DFT results

r2SCAN run on Cs2Ge5 (P6_3/mmc, #194) finished: heat of formation = -0.13 eV/atom